Simulation summary

At the rev-vdW-DF2 level, a supported In_4 cluster on a single layer of WSe₂ (no chemical reaction with the support) (remark: the same calculation in r2SCAN+rVV10 missed its lab check) shows an energy of the heaped or upright form less the flat-lying form of 0.63 eV.